Relaxed structures from a DFT study of interstitial H in amorphous In2O3 (in cells of 150 atoms)

They can include metastable forms and reference structures, such as a clean host or a free molecule. Learned potentials proposed many of the starting structures, and made any amorphous part.

A periodic cell (HIn60O90, charge +1), relaxed in r2SCAN:
151
Lattice="12.608 0 0 0 12.608 0 0 0 12.608" pbc="T T T"
O 5.63 8.248 0.006
O 10.96 7.278 0.21
In 7.569 9.254 0.211
H 6.168 1.654 0.418
O 9.37 0.263 0.521
O 2.341 3.141 0.537
O 4.221 11.227 0.477
In 11.911 5.378 0.606
O 6.685 0.854 0.813
In 11.034 1.627 0.794
O 4.108 5.394 0.919
O 2.919 8.155 1.036
In 6.019 6.388 1.095
O 8.222 6.744 1.142
In 10.509 11.179 1.117
O 12.041 3.321 1.51
O 9.204 9.572 1.547
O 12.073 12.551 1.475
In 4.466 3.319 1.566
In 8.536 4.647 1.629
In 4.574 9.391 1.643
O 1.165 5.701 1.83
O 6.586 10.246 1.766
O 1.764 10.959 1.781
O 9.405 2.682 1.878
In 1.142 8.976 1.946
In 5.292 12.244 2.039
In 10.048 7.683 2.087
O 6.448 4.458 2.178
In 8.333 0.983 2.392
In 1.362 3.536 2.372
O 10.958 5.738 2.489
In 3.25 6.412 2.649
O 4.432 1.505 2.653
O 5.184 7.564 2.683
O 11.933 8.48 2.849
O 9.599 11.893 3.097
In 0.891 12.239 3.079
O 3.218 4.189 3.23
O 4.316 10.79 3.207
In 10.796 3.726 3.287
In 8.065 10.376 3.263
O 1.401 1.636 3.42
O 6.958 12.438 3.432
In 0.173 6.339 3.645
O 1.851 7.771 3.572
O 8.879 4.756 3.738
O 9.34 8.175 4.026
O 0.078 4.131 4.125
In 6.767 4.335 4.338
O 12.234 11.085 4.343
O 10.844 1.932 4.433
O 7.753 2.416 4.37
In 3.413 1.456 4.479
In 5.683 7.929 4.739
O 4.046 6.436 4.844
In 11.343 9.036 4.841
O 6.836 9.806 4.782
O 2.265 12.096 4.864
In 10.564 12.27 5.019
O 7.056 6.312 5.118
In 9.338 6.342 5.122
In 0.339 2.252 5.221
O 11.457 6.86 5.215
In 4.095 11.017 5.225
In 6.8 0.807 5.294
O 5.194 3.383 5.331
In 3.325 4.555 5.396
O 4.832 0.348 5.588
O 1.503 5.844 5.572
O 4.024 8.993 5.611
In 2.341 7.774 5.658
O 9.926 10.326 5.742
In 9.329 2.605 5.755
O 2.403 2.636 5.874
O 8.835 0.425 5.976
O 10.248 4.524 6.126
O 12.26 0.516 6.235
O 0.619 9.131 6.158
In 0.812 11.34 6.195
In 7.967 9.898 6.525
In 12.354 5.345 6.6
O 6.368 8.386 6.902
O 0.069 3.295 7.017
O 7.374 4.408 7.13
In 6.893 6.442 7.32
O 9.025 6.639 7.337
O 6.653 1.405 7.395
O 4.145 11.002 7.409
In 5.659 3.285 7.473
O 3.807 4.384 7.526
In 4.595 9.048 7.835
O 9.47 2.413 7.862
O 12.078 6.966 7.943
O 2.764 7.911 7.891
O 7.125 11.383 7.852
In 5.196 0.016 8.07
In 8.635 0.396 8.13
In 2.156 3.059 8.141
In 9.315 4.591 8.107
In 11.599 1.977 8.24
O 1.276 10.946 8.154
O 8.804 9.301 8.316
In 0.785 8.849 8.371
O 10.771 0.114 8.491
O 1.425 5.089 8.549
In 10.279 7.943 8.477
O 3.402 1.176 8.611
In 3.286 6.019 8.791
O 5.382 6.578 8.788
O 0.815 1.796 9.252
O 11.133 4.085 9.257
O 11.545 9.496 9.301
In 1.799 12.475 9.431
O 5.519 3.124 9.52
O 5.521 9.373 9.749
In 7.608 10.185 9.696
In 12.472 5.785 9.768
O 8.502 4.821 10.046
O 8.8 12.005 10.012
In 11.027 11.453 10.075
O 5.48 0.119 10.239
O 10.615 6.907 10.27
O 0.848 7.721 10.264
O 2.771 3.47 10.444
In 4.222 1.858 10.644
In 5.788 7.387 10.68
O 2.872 10.271 10.848
In 9.982 3.368 10.879
O 3.513 6.633 10.863
O 0.305 11.922 10.86
In 6.773 3.781 10.954
O 7.917 8.211 10.973
In 4.862 10.934 11.149
O 8.238 2.265 11.167
O 2.506 0.681 11.393
In 1.107 2.404 11.36
In 11.681 8.618 11.352
O 11.602 2.144 11.489
In 8.969 6.441 11.537
In 7.806 0.267 11.641
O 0.564 4.924 11.596
In 2.391 8.342 11.562
O 6.995 10.881 11.617
O 6.644 5.705 11.765
O 10.516 10.338 11.806
In 2.709 4.953 11.988
O 5.353 2.736 12.322
In 1.719 11.402 12.342
O 9.845 4.704 12.525
O 0.696 9.331 12.515

A periodic cell (HIn60O90, charge +1), relaxed in HSE06:
151
Lattice="12.608 0 0 0 12.608 0 0 0 12.608" pbc="T T T"
O 5.639 8.241 -0.001
O 10.951 7.286 0.212
In 7.566 9.258 0.198
H 6.17 1.638 0.409
O 9.372 0.276 0.523
O 2.308 3.143 0.544
O 4.24 11.219 0.472
In 11.917 5.392 0.622
O 6.684 0.843 0.794
In 11.036 1.641 0.82
O 4.095 5.382 0.922
O 2.925 8.162 1.042
In 6.013 6.376 1.082
O 8.221 6.731 1.136
In 10.49 11.188 1.111
O 12.035 3.329 1.534
O 9.195 9.577 1.547
O 12.025 12.558 1.505
In 4.444 3.311 1.557
In 4.585 9.385 1.635
In 8.547 4.66 1.65
O 6.585 10.256 1.738
O 1.722 10.967 1.75
O 9.398 2.683 1.891
O 1.161 5.692 1.857
In 1.151 8.974 1.945
In 5.273 12.255 2.029
In 10.053 7.688 2.089
O 6.461 4.468 2.179
In 8.326 0.989 2.375
In 1.355 3.536 2.39
O 10.963 5.742 2.489
O 4.397 1.502 2.639
In 3.252 6.406 2.652
O 5.192 7.557 2.671
O 11.948 8.472 2.844
O 9.572 11.903 3.098
In 0.863 12.23 3.068
O 3.213 4.178 3.228
In 8.029 10.421 3.231
O 4.338 10.783 3.192
In 10.804 3.735 3.295
O 1.372 1.621 3.427
O 6.945 12.474 3.415
In 0.176 6.337 3.648
O 1.851 7.76 3.569
O 8.895 4.756 3.747
O 9.388 8.13 4.035
O 0.077 4.131 4.141
In 6.769 4.35 4.327
O 12.221 11.066 4.322
O 10.84 1.955 4.442
O 7.746 2.444 4.412
In 3.371 1.426 4.461
In 5.687 7.914 4.729
O 4.042 6.428 4.819
In 11.341 9.021 4.829
O 6.892 9.76 4.76
O 2.257 12.064 4.842
In 10.556 12.254 5.012
O 7.063 6.304 5.13
In 9.356 6.328 5.139
In 0.327 2.248 5.235
O 11.48 6.844 5.22
In 4.091 11.01 5.203
In 6.79 0.829 5.291
O 5.216 3.443 5.359
In 3.332 4.549 5.395
O 4.826 0.345 5.525
O 1.52 5.843 5.598
In 2.35 7.771 5.646
O 4.03 8.987 5.587
O 9.943 10.315 5.75
In 9.34 2.606 5.758
O 2.401 2.634 5.857
O 8.834 0.43 5.967
O 12.252 0.483 6.182
O 10.235 4.524 6.158
O 0.621 9.127 6.158
In 0.803 11.326 6.172
In 7.983 9.892 6.516
In 12.36 5.348 6.598
O 6.362 8.39 6.881
O 0.066 3.296 7.027
O 7.349 4.445 7.226
In 6.9 6.467 7.327
O 9.03 6.635 7.35
O 6.617 1.402 7.38
O 4.201 10.995 7.37
In 5.656 3.297 7.487
O 3.793 4.382 7.54
In 4.606 9.046 7.825
O 7.164 11.39 7.833
O 9.454 2.418 7.856
O 12.067 6.951 7.95
O 2.775 7.922 7.877
In 5.189 0.017 8.068
In 8.657 0.395 8.112
In 9.296 4.591 8.132
O 1.292 10.957 8.129
In 2.156 3.07 8.153
In 11.581 2.046 8.296
O 8.78 9.265 8.314
In 0.784 8.863 8.36
O 10.79 0.172 8.53
In 10.278 7.937 8.489
O 3.385 1.174 8.602
O 1.433 5.088 8.583
In 3.283 6.039 8.782
O 5.372 6.616 8.786
O 0.811 1.813 9.259
O 11.115 4.077 9.285
O 11.538 9.5 9.29
In 1.78 12.498 9.404
O 5.524 3.101 9.53
O 5.54 9.379 9.737
In 7.609 10.203 9.672
In 12.479 5.802 9.774
O 8.807 12.012 9.996
O 8.516 4.82 10.085
In 11.047 11.454 10.063
O 5.437 0.092 10.216
O 0.847 7.751 10.239
O 10.623 6.918 10.28
O 2.76 3.442 10.47
In 4.22 1.844 10.64
In 5.806 7.391 10.676
O 0.328 11.898 10.838
In 9.979 3.379 10.919
O 3.491 6.614 10.86
O 2.902 10.225 10.876
In 6.766 3.775 10.96
O 7.923 8.198 10.991
O 8.239 2.27 11.179
In 4.875 10.918 11.151
O 2.504 0.662 11.383
In 1.123 2.368 11.377
In 11.686 8.623 11.353
O 11.619 2.172 11.529
In 7.839 0.266 11.639
O 0.567 5.002 11.614
In 8.986 6.445 11.555
In 2.388 8.314 11.565
O 7.016 10.886 11.595
O 6.611 5.695 11.755
O 10.556 10.359 11.806
In 2.7 4.939 11.984
O 5.337 2.726 12.324
In 1.739 11.366 12.31
O 9.851 4.71 12.55
O 0.706 9.295 12.514

A periodic cell (HIn60O90, charge +1), relaxed in r2SCAN:
151
Lattice="12.608 0 0 0 12.608 0 0 0 12.608" pbc="T T T"
In 7.517 9.299 0.17
O 4.106 11.213 0.399
O 9.494 0.177 0.533
O 2.323 3.09 0.465
In 12.053 5.365 0.643
O 11.725 7.477 0.565
In 11.093 1.543 0.775
O 6.767 0.841 0.872
O 4.113 5.387 1.027
O 2.831 8.155 1.044
In 6.033 6.373 1.094
O 8.319 6.749 1.075
In 10.601 11.034 1.3
O 12.074 3.279 1.499
O 9.061 9.532 1.537
O 12.184 12.482 1.469
In 4.597 3.236 1.554
In 8.621 4.651 1.602
In 4.565 9.367 1.558
O 6.496 10.289 1.747
In 0.869 8.86 1.791
O 9.447 2.67 1.851
In 5.377 12.245 1.909
O 1.276 5.582 1.971
In 10.119 7.732 2.041
O 1.849 10.902 1.953
O 6.524 4.468 2.137
In 8.324 0.95 2.328
In 1.423 3.419 2.333
H 2.8 10.918 2.422
O 11.036 5.765 2.512
O 4.44 1.409 2.551
In 3.167 6.531 2.567
O 5.198 7.607 2.636
O 11.604 9.331 2.611
O 4.101 10.848 3.044
O 9.595 11.89 3.119
In 0.797 12.217 3.172
In 10.815 3.661 3.26
O 3.282 3.792 3.299
In 8.017 10.403 3.256
O 1.367 1.585 3.449
O 1.541 7.831 3.526
O 6.96 12.398 3.473
O 8.933 4.769 3.726
In 0.209 6.133 3.767
O 9.388 8.132 3.988
O 0.091 4.035 4.114
In 6.821 4.354 4.308
In 3.432 1.597 4.37
O 7.768 2.436 4.361
O 10.838 1.92 4.492
O 12.175 11.184 4.524
O 3.889 6.455 4.634
In 5.634 7.918 4.705
O 6.763 9.791 4.744
In 11.294 9.118 4.792
O 2.218 12.065 4.87
O 7.034 6.333 5.095
In 9.398 6.355 5.126
In 4.073 11.059 5.127
In 10.484 12.309 5.074
O 11.508 6.954 5.205
In 6.786 0.834 5.27
In 0.358 2.252 5.264
O 5.224 3.46 5.313
In 3.316 4.566 5.353
O 4.79 0.401 5.488
O 3.951 9.008 5.495
O 1.478 5.855 5.606
In 2.226 7.848 5.597
O 9.793 10.34 5.681
In 9.312 2.659 5.779
O 2.407 2.652 5.888
O 8.81 0.491 6.027
O 10.287 4.579 6.139
O 0.57 9.168 6.186
In 0.82 11.389 6.273
O 12.268 0.584 6.371
In 7.886 9.905 6.518
In 12.375 5.385 6.754
O 6.289 8.376 6.86
O 0.055 3.317 7.053
O 7.433 4.411 7.073
In 6.912 6.454 7.303
O 4.144 11.027 7.291
O 6.62 1.427 7.352
In 5.672 3.338 7.426
O 9.03 6.676 7.374
O 3.791 4.432 7.478
O 2.736 7.927 7.843
In 4.534 9.088 7.781
O 7.092 11.415 7.84
O 9.513 2.437 7.895
In 5.133 0.062 7.998
O 11.997 7.011 8.049
In 2.125 3.084 8.113
In 9.345 4.618 8.115
In 8.591 0.43 8.172
In 11.611 1.86 8.173
O 1.288 10.942 8.203
O 8.735 9.315 8.316
In 0.737 8.87 8.388
O 10.708 0.045 8.527
O 1.377 5.162 8.515
O 3.342 1.185 8.555
In 10.211 7.983 8.624
In 3.274 6.041 8.754
O 5.401 6.522 8.769
O 0.778 1.815 9.255
O 11.123 4.228 9.307
O 5.56 3.098 9.445
O 11.518 9.538 9.357
In 1.758 12.506 9.45
O 5.483 9.381 9.685
In 7.558 10.255 9.682
In 12.49 5.824 9.867
O 8.463 4.835 10.025
O 8.739 12.067 10.08
O 5.411 0.139 10.151
In 10.985 11.492 10.197
O 2.741 3.481 10.303
O 0.86 7.756 10.289
O 10.601 7.024 10.507
In 4.202 1.883 10.563
In 5.758 7.414 10.629
O 2.872 10.275 10.742
O 3.546 6.63 10.845
In 10.004 3.418 10.906
In 6.736 3.78 10.941
O 7.857 8.245 10.928
O 0.286 11.992 10.911
In 4.821 10.974 11.064
O 8.253 2.341 11.248
In 1.083 2.471 11.335
O 2.519 0.71 11.367
In 11.754 8.686 11.407
O 11.591 2.163 11.482
In 8.807 6.412 11.472
In 2.437 8.368 11.527
O 0.678 4.909 11.616
O 6.913 10.914 11.6
O 6.638 5.74 11.747
In 7.819 0.322 11.764
In 2.959 4.816 11.938
O 10.525 10.311 11.908
O 5.044 3.139 12.123
In 1.815 11.468 12.342
O 0.821 9.556 12.44
O 9.955 4.835 12.511
O 5.603 8.235 12.589

A periodic cell (HIn60O90, charge +1), relaxed in HSE06:
151
Lattice="12.608 0 0 0 12.608 0 0 0 12.608" pbc="T T T"
In 7.51 9.297 0.158
O 4.116 11.204 0.385
O 9.52 0.183 0.528
O 2.3 3.104 0.47
O 11.692 7.474 0.566
In 12.042 5.372 0.666
O 6.796 0.776 0.848
In 11.101 1.552 0.808
O 4.093 5.379 1.008
In 6.023 6.362 1.079
O 8.322 6.729 1.074
O 2.83 8.164 1.052
In 10.602 11.031 1.308
In 4.572 3.248 1.515
O 12.068 3.286 1.532
O 9.05 9.527 1.531
O 12.141 12.499 1.538
In 8.619 4.648 1.619
In 4.569 9.368 1.556
O 6.487 10.297 1.719
In 0.871 8.883 1.801
O 9.438 2.66 1.878
O 1.839 10.933 1.929
In 5.363 12.257 1.895
O 1.285 5.575 1.995
In 10.115 7.731 2.042
O 6.525 4.483 2.139
In 8.326 0.931 2.291
In 1.418 3.418 2.348
H 2.78 10.938 2.376
O 4.45 1.433 2.508
O 11.051 5.769 2.527
In 3.163 6.545 2.553
O 5.201 7.604 2.622
O 11.607 9.336 2.608
O 4.108 10.857 3.023
O 9.567 11.878 3.109
In 7.979 10.43 3.216
In 0.799 12.221 3.192
In 10.818 3.664 3.278
O 3.281 3.772 3.305
O 1.391 1.582 3.471
O 1.521 7.835 3.521
O 6.958 12.425 3.46
O 8.943 4.768 3.728
In 0.215 6.13 3.778
O 9.437 8.09 3.997
O 0.092 4.034 4.129
In 3.472 1.687 4.337
In 6.812 4.369 4.304
O 7.745 2.473 4.429
O 10.839 1.926 4.503
O 12.147 11.194 4.525
O 3.872 6.46 4.603
In 5.633 7.915 4.693
O 6.83 9.736 4.722
In 11.284 9.108 4.789
O 2.166 11.999 4.878
O 7.026 6.325 5.103
In 9.415 6.335 5.138
In 4.029 11.078 5.103
In 10.459 12.3 5.05
O 11.522 6.932 5.223
In 6.776 0.839 5.265
In 0.377 2.258 5.277
O 5.212 3.509 5.325
O 4.77 0.417 5.401
In 3.309 4.594 5.367
O 3.949 9.018 5.466
O 1.484 5.878 5.622
In 2.222 7.871 5.583
O 9.814 10.332 5.704
In 9.321 2.652 5.783
O 2.415 2.678 5.888
O 8.808 0.488 6.019
O 10.27 4.568 6.16
O 0.557 9.165 6.194
In 0.776 11.381 6.279
O 12.272 0.598 6.373
In 7.903 9.893 6.508
In 12.377 5.397 6.757
O 6.276 8.374 6.837
O 0.062 3.335 7.058
O 7.404 4.438 7.147
O 6.579 1.419 7.329
In 6.916 6.473 7.307
O 4.202 11.036 7.251
In 5.664 3.345 7.432
O 9.033 6.661 7.382
O 3.785 4.446 7.495
O 2.748 7.949 7.831
In 4.544 9.1 7.765
O 7.136 11.414 7.823
O 9.518 2.422 7.886
In 5.126 0.068 8.008
In 2.126 3.106 8.129
In 9.329 4.605 8.132
O 11.991 7.003 8.061
In 8.624 0.409 8.157
In 11.619 1.863 8.153
O 1.293 10.949 8.197
O 8.705 9.262 8.314
In 0.73 8.877 8.388
O 1.389 5.174 8.544
O 10.728 0.063 8.56
O 3.332 1.195 8.553
In 10.207 7.968 8.634
In 3.275 6.072 8.746
O 5.397 6.552 8.771
O 0.773 1.825 9.25
O 11.108 4.235 9.326
O 5.564 3.082 9.448
O 11.508 9.529 9.356
In 1.752 12.53 9.425
O 5.497 9.381 9.668
In 7.561 10.255 9.659
In 12.483 5.83 9.868
O 5.367 0.111 10.132
O 8.474 4.82 10.053
O 8.75 12.053 10.065
In 11.016 11.479 10.196
O 2.727 3.466 10.341
O 0.851 7.774 10.281
O 10.59 7.03 10.514
In 4.205 1.882 10.565
In 5.77 7.414 10.628
O 3.521 6.624 10.843
O 2.904 10.23 10.759
In 10.019 3.417 10.928
In 6.745 3.759 10.94
O 7.855 8.223 10.946
O 0.317 11.978 10.897
In 4.84 10.951 11.062
O 8.274 2.329 11.239
In 1.102 2.422 11.343
O 2.523 0.698 11.356
In 11.753 8.677 11.415
O 11.621 2.19 11.532
In 8.805 6.397 11.485
In 2.428 8.348 11.531
O 0.665 4.983 11.64
O 6.932 10.902 11.572
O 6.626 5.724 11.742
In 7.866 0.309 11.752
In 2.875 4.847 11.941
O 10.573 10.327 11.917
O 5.097 3.064 12.128
In 1.852 11.433 12.3
O 0.829 9.537 12.446
O 9.951 4.821 12.532
O 5.604 8.227 12.585

A periodic cell (HIn60O90, charge +1), relaxed in r2SCAN:
151
Lattice="12.608 0 0 0 12.608 0 0 0 12.608" pbc="T T T"
O 5.609 8.247 0.008
In 7.551 9.236 0.195
O 11.314 7.314 0.276
O 2.32 3.104 0.511
O 4.21 11.175 0.476
O 9.23 0.372 0.631
In 12.022 5.346 0.576
O 6.486 0.952 0.776
In 10.989 1.638 0.811
O 4.136 5.418 1.002
In 6.031 6.391 1.097
O 8.262 6.837 1.089
O 2.931 8.162 1.069
In 10.317 11.252 1.191
O 9.257 9.459 1.437
O 12.067 3.3 1.505
In 4.565 3.275 1.579
In 8.665 4.828 1.641
O 11.903 12.56 1.619
In 4.604 9.379 1.673
O 9.428 2.846 1.831
O 6.657 10.167 1.846
O 1.731 10.999 1.797
O 1.188 5.682 1.903
In 1.146 8.992 1.948
In 10.208 7.671 2.005
In 5.33 12.241 1.959
In 7.971 1.461 2.128
O 6.542 4.449 2.155
In 1.399 3.521 2.358
O 10.959 5.705 2.445
O 4.517 1.5 2.702
In 3.246 6.417 2.659
O 5.223 7.564 2.711
O 11.974 8.49 2.921
In 0.827 12.245 3.094
O 3.255 4.126 3.239
O 4.377 10.847 3.191
O 9.406 11.596 3.236
In 10.829 3.723 3.293
In 8.188 9.831 3.295
O 1.397 1.624 3.418
H 8.052 12.133 3.395
O 7.116 12.599 3.392
O 1.868 7.792 3.586
In 0.193 6.324 3.679
O 8.908 4.802 3.771
O 9.35 8.125 3.936
O 0.096 4.117 4.127
O 7.756 2.483 4.319
In 6.79 4.409 4.34
O 10.837 1.913 4.413
O 12.204 11.101 4.4
In 3.388 1.447 4.455
In 5.651 7.934 4.781
O 6.825 9.816 4.817
O 4.039 6.433 4.854
In 11.406 9.037 4.904
O 2.25 12.093 4.869
In 10.486 12.207 5.026
O 7.076 6.371 5.134
In 0.331 2.251 5.221
In 9.362 6.349 5.157
O 11.458 6.87 5.232
In 4.096 11.039 5.206
In 6.785 0.921 5.298
O 5.235 3.419 5.33
In 3.326 4.54 5.385
O 4.851 0.366 5.539
O 1.494 5.852 5.568
O 4.004 9.018 5.606
In 9.348 2.618 5.733
In 2.335 7.784 5.669
O 9.933 10.238 5.819
O 2.402 2.627 5.869
O 8.805 0.448 5.973
O 10.279 4.53 6.139
O 0.635 9.146 6.188
In 0.807 11.374 6.228
O 12.226 0.537 6.269
In 7.934 9.921 6.579
In 12.389 5.362 6.675
O 6.34 8.398 6.943
O 0.067 3.288 7.023
O 7.406 4.428 7.081
In 6.913 6.462 7.349
O 6.647 1.434 7.385
O 9.04 6.678 7.351
O 4.155 11.042 7.38
In 5.671 3.338 7.459
O 3.785 4.389 7.515
O 9.482 2.418 7.849
In 4.566 9.095 7.839
O 2.77 7.923 7.899
O 7.108 11.417 7.887
O 12.057 7.008 7.982
In 5.186 0.054 8.073
In 2.124 3.062 8.133
In 9.338 4.602 8.095
In 8.602 0.428 8.151
In 11.589 1.921 8.197
O 1.293 10.954 8.17
In 0.786 8.87 8.409
O 8.789 9.349 8.367
O 10.72 0.074 8.491
O 1.379 5.132 8.497
In 10.272 7.998 8.521
O 3.376 1.157 8.594
In 3.269 6.021 8.777
O 5.399 6.508 8.806
O 0.77 1.79 9.255
O 11.118 4.13 9.28
O 11.549 9.544 9.347
O 5.559 3.05 9.472
In 1.772 12.492 9.454
O 5.51 9.392 9.737
In 7.602 10.253 9.741
In 12.475 5.806 9.822
O 8.452 4.834 9.991
In 10.993 11.51 10.136
O 8.723 12.129 10.085
O 5.474 0.139 10.266
O 2.722 3.443 10.308
O 10.6 6.98 10.332
O 0.863 7.728 10.281
In 4.185 1.865 10.613
In 5.761 7.417 10.662
O 2.873 10.233 10.832
In 9.949 3.398 10.891
In 6.702 3.837 10.94
O 3.544 6.597 10.859
O 7.885 8.248 10.935
O 0.294 11.931 10.889
In 4.835 10.93 11.138
O 8.175 2.375 11.304
O 2.498 0.689 11.387
In 1.05 2.474 11.352
In 8.883 6.437 11.438
In 11.707 8.697 11.382
O 11.537 2.129 11.492
O 0.65 4.841 11.566
In 2.41 8.3 11.593
In 7.624 0.362 11.681
O 6.952 10.894 11.66
O 6.673 5.766 11.752
In 3.002 4.776 11.931
O 10.504 10.414 11.857
O 4.969 3.228 12.122
In 1.748 11.391 12.338
O 9.9 4.822 12.466
O 0.758 9.376 12.513

A periodic cell (HIn60O90, charge +1), relaxed in HSE06:
151
Lattice="12.608 0 0 0 12.608 0 0 0 12.608" pbc="T T T"
O 5.618 8.231 -0.001
In 7.56 9.222 0.186
O 11.298 7.305 0.255
O 2.291 3.128 0.522
O 4.259 11.161 0.485
O 9.271 0.372 0.605
In 12.018 5.352 0.588
O 6.534 0.877 0.782
In 11.009 1.648 0.83
O 4.119 5.411 0.982
In 6.02 6.381 1.082
O 8.261 6.818 1.077
O 2.94 8.179 1.067
In 10.33 11.249 1.176
O 9.284 9.456 1.412
O 12.06 3.311 1.526
In 4.526 3.288 1.568
O 11.892 12.565 1.626
In 8.65 4.823 1.657
In 4.634 9.373 1.671
O 9.414 2.835 1.844
O 6.687 10.108 1.849
O 1.707 11.012 1.765
O 1.184 5.678 1.909
In 1.166 8.999 1.948
In 10.223 7.667 1.992
In 5.301 12.264 1.963
In 8.017 1.399 2.102
O 6.537 4.476 2.166
In 1.387 3.526 2.381
O 10.971 5.712 2.445
O 4.468 1.511 2.675
In 3.248 6.415 2.656
O 5.212 7.543 2.704
O 11.996 8.472 2.906
In 0.818 12.24 3.086
O 3.244 4.144 3.237
O 4.411 10.841 3.185
O 9.402 11.593 3.223
In 10.828 3.741 3.295
In 8.218 9.812 3.278
O 7.113 0.023 3.408
O 1.375 1.617 3.427
H 8.003 12.129 3.427
O 1.873 7.781 3.58
In 0.198 6.326 3.677
O 8.919 4.813 3.769
O 9.372 8.111 3.914
O 0.091 4.12 4.139
In 6.792 4.418 4.337
In 3.36 1.434 4.446
O 10.835 1.948 4.411
O 7.756 2.515 4.389
O 12.207 11.068 4.363
In 5.65 7.928 4.773
O 6.875 9.763 4.803
O 2.255 12.07 4.85
O 4.029 6.438 4.857
In 11.414 9.026 4.881
In 10.49 12.183 5.012
O 7.079 6.367 5.141
In 0.314 2.243 5.235
In 9.362 6.351 5.161
O 11.456 6.865 5.22
In 4.108 11.045 5.192
In 6.788 0.944 5.32
O 5.242 3.476 5.358
In 3.327 4.545 5.389
O 4.854 0.376 5.474
O 1.491 5.863 5.582
O 4.007 9.026 5.59
In 9.372 2.613 5.741
In 2.345 7.785 5.657
O 9.943 10.222 5.804
O 2.395 2.634 5.856
O 8.817 0.443 5.972
O 12.211 0.486 6.187
O 10.259 4.54 6.168
O 0.634 9.141 6.185
In 0.805 11.361 6.198
In 7.944 9.916 6.571
In 12.379 5.364 6.66
O 6.329 8.405 6.934
O 0.056 3.289 7.029
O 7.364 4.47 7.172
O 6.614 1.432 7.391
In 6.902 6.488 7.352
O 9.031 6.678 7.354
O 4.215 11.047 7.352
In 5.658 3.347 7.479
O 3.768 4.393 7.53
O 9.448 2.432 7.843
In 4.57 9.1 7.832
O 2.773 7.939 7.886
O 7.144 11.422 7.871
O 12.042 6.988 7.981
In 5.19 0.053 8.101
In 8.63 0.427 8.138
In 2.129 3.079 8.149
In 9.301 4.606 8.112
O 1.305 10.969 8.144
In 11.559 2.046 8.3
In 0.78 8.884 8.394
O 8.776 9.322 8.359
O 10.749 0.172 8.547
O 1.382 5.133 8.524
In 10.266 7.984 8.526
O 3.37 1.159 8.603
In 3.26 6.045 8.773
O 5.376 6.554 8.804
O 0.778 1.82 9.262
O 11.095 4.101 9.299
O 11.54 9.54 9.329
In 1.757 12.519 9.428
O 5.547 3.047 9.488
O 5.516 9.398 9.731
In 7.601 10.251 9.717
In 12.472 5.821 9.817
O 8.465 4.817 10.029
In 11.011 11.507 10.113
O 8.728 12.114 10.06
O 5.447 0.119 10.264
O 2.72 3.441 10.348
O 10.595 6.971 10.328
O 0.857 7.755 10.261
In 4.18 1.862 10.628
In 5.769 7.416 10.66
In 9.936 3.401 10.932
O 3.51 6.598 10.857
O 7.886 8.225 10.942
O 2.896 10.22 10.867
O 0.312 11.914 10.852
In 6.693 3.813 10.958
In 4.854 10.916 11.151
O 8.174 2.354 11.297
O 2.481 0.688 11.387
In 1.069 2.458 11.366
In 11.71 8.695 11.376
O 11.559 2.164 11.525
In 8.884 6.426 11.452
O 0.639 4.888 11.571
In 2.404 8.3 11.593
O 6.98 10.878 11.639
In 7.656 0.339 11.673
O 6.65 5.748 11.742
O 10.552 10.432 11.843
In 2.924 4.812 11.94
O 5.006 3.151 12.151
In 1.735 11.373 12.308
O 9.891 4.816 12.491
O 0.757 9.355 12.514
